First-principles data

single Sc atom on free-standing graphene with a six-atom vacancy (one ring removed) whose 6 edge atoms are substituted by N, relaxed adsorption geometry by r2SCAN+rVV10 (remark: the spin state depends on the k-mesh) -> Hirshfeld moment on Sc 0.39 μ_B, total magnetic moment 0.97 μ_B